Crystal & Space group & Case & Theory & Remark & Result \\
\hline
tetragonal RuPdZnPb & P4mm, #99 & neutral point defect Pb_Ru, 32-atom simulation cell & DFT-PBEsol & - & N(E) within ~0.4 eV of E_F 0.518 states/eV per atom \\
trigonal Al6N5P & P3m1, #156 & neutral point defect P_N (site 1 of 5), 36-atom simulation cell & DFT-PBEsol & doubtful & N(E) within ~0.4 eV of E_F 0.101 states/eV per atom \\
double perovskite Ba2CoWO6 & - & point defect Mg_Co, sublattice concentration 1/4 & DFT-PBEsol & doubtful & N(E) within ~0.4 eV of E_F 0.254 states/eV per atom; spin polarization ratio near the Fermi energy -94.37 % \\
trigonal SnSi3Ge4 & P3m1, #156 & - & DFT-PBE & - & N(E) within ~0.4 eV of E_F 0.094 states/eV per atom \\
trigonal TaNbN & P31m, #157 & neutral point defect V_N (site 2 of 2), 27-atom simulation cell & DFT-PBEsol & - & N(E) within ~0.4 eV of E_F 0.464 states/eV per atom \\
cubic NiRu3Si8 & Pm-3m, #221 & - & RPBE & doubtful & N(E) within ~0.4 eV of E_F 0.500 states/eV per atom \\
hexagonal Ag2O & P-3m1 & Cd substituting for Ag, 1 in 18 & DFT (LDA) & - & N(E) within ~0.4 eV of E_F 0.517 states/eV per atom \\
rhombohedral Ti2NbTa2C5 & R3m, #160 & point defect W_Ti (site 1 of 2), x_W = 25% & DFT-PBEsol & - & N(E) within ~0.4 eV of E_F 0.323 states/eV per atom \\
orthorhombic Ta2NbGe6 & C222, #21 & - & PBE+rVV10L & - & N(E) within ~0.4 eV of E_F 0.346 states/eV per atom \\
hexagonal ZrN & P63/mmc, #194 & neutral point defect V_Zr, 36-atom simulation cell & DFT (LDA) & - & N(E) within ~0.4 eV of E_F 0.283 states/eV per atom \\
CsCl-type NiMn & - & - & DFT-PBE & - & N(E) within ~0.4 eV of E_F 0.764 states/eV per atom; spin polarization ratio near the Fermi energy -42.58 %; largest single-site spin moment (m_max) 3.400 μ_B \\
NiAs-type CrTe & - & (11-20) surface, film thickness 4.1 Å & DFT-PBE & - & N(E) within ~0.4 eV of E_F 0.704 states/eV per atom; spin polarization ratio near the Fermi energy 84.16 %; largest single-site spin moment (m_max) 3.470 μ_B \\
trigonal NbSi2C3 & P3m1, #156 & point defect B_C (next to 1 Nb and 3 Si), sublattice concentration 1/12 & rSCAN & - & N(E) within ~0.4 eV of E_F 0.306 states/eV per atom \\
alpha-Pt2Si & - & neutral point defect Pt_Si, 24-atom simulation cell & DFT-PBE & - & N(E) within ~0.4 eV of E_F 0.388 states/eV per atom \\
tetragonal MnCrFe8B4Si2 & I4/m, #87 & - & DFT-PBEsol & - & N(E) within ~0.4 eV of E_F 0.942 states/eV per atom; spin polarization ratio near the Fermi energy -16.36 %; largest single-site spin moment (m_max) 1.813 μ_B; MnFe4B2Si–CrFe4B2Si mixing energy (I4/mcm endmembers as reference) 1.872 meV/atom \\
beta-Nb2N & - & neutral point defect O_i, 27-atom simulation cell & vdW-DF-cx & - & N(E) within ~0.4 eV of E_F 0.480 states/eV per atom \\
cubic KSc3VP4 & P-43m, #215 & - & revPBE & doubtful & N(E) within ~0.4 eV of E_F 0.921 states/eV per atom \\
delafossite PtCoO2 & - & point defect Cu_Co, x_Cu = 14.3% & DFT-PBEsol & - & N(E) within ~0.4 eV of E_F 0.363 states/eV per atom; spin polarization ratio near the Fermi energy -15.48 %; largest single-site spin moment (m_max) 0.638 μ_B \\
orthorhombic CuPd2PAs & Pmm2, #25 & - & DFT-PBE & - & N(E) within ~0.4 eV of E_F 0.598 states/eV per atom; Cu3PAs–Pd3PAs mixing energy (Pmm2 endmembers as reference) 7.702 meV/atom \\
trigonal HfZrS2Te2 & P3m1, #156 & neutral point defect Hf_Zr, 24-atom simulation cell & PBE+D3(BJ) & - & N(E) within ~0.4 eV of E_F 0.210 states/eV per atom \\
orthorhombic Ge3Si2C & Imm2, #44 & - & DFT-PBEsol & - & N(E) within ~0.4 eV of E_F 0.133 states/eV per atom \\
L10 CuNi & P4/mmm, #123 & - & DFT (r2SCAN) & doubtful & N(E) within ~0.4 eV of E_F 1.062 states/eV per atom \\
Hf2CN & R-3m & - & DFT-PBE & - & N(E) within ~0.4 eV of E_F 0.211 states/eV per atom \\
hexagonal TaNb3C4 & P-6m2, #187 & - & DFT-PBE & - & N(E) within ~0.4 eV of E_F 0.405 states/eV per atom \\
tetragonal RuO2 & P42/mnm, #136 & point defect Ga_Ru, sublattice concentration 1/8 & DFT-PBEsol & - & N(E) within ~0.4 eV of E_F 0.635 states/eV per atom \\
Ti2PtNiSi2 & P21/m & - & DFT-PBEsol & - & N(E) within ~0.4 eV of E_F 0.509 states/eV per atom \\
monoclinic HfTiGeSi3 & C2, #5 & point defect Sb_Ge, x_Sb = 25% & DFT (r2SCAN) & - & N(E) within ~0.4 eV of E_F 0.294 states/eV per atom \\
CoNiAl3 & R3m & - & DFT (r2SCAN) & - & N(E) within ~0.4 eV of E_F 0.623 states/eV per atom; spin polarization ratio near the Fermi energy -38.13 %; largest single-site spin moment (m_max) 1.686 μ_B \\
WC-type NbN & - & neutral point defect V_Nb, 36-atom simulation cell & DFT (r2SCAN) & - & N(E) within ~0.4 eV of E_F 0.178 states/eV per atom \\
trigonal NbWSSe3 & P3m1, #156 & - & optB88-vdW & - & N(E) within ~0.4 eV of E_F 0.394 states/eV per atom \\
trigonal HfFeGe & P31m, #157 & - & DFT-PBE & - & N(E) within ~0.4 eV of E_F 0.682 states/eV per atom \\
orthorhombic Ta3Nb5 & Pmmm, #47 & - & DFT-PBEsol & - & N(E) within ~0.4 eV of E_F 1.376 states/eV per atom \\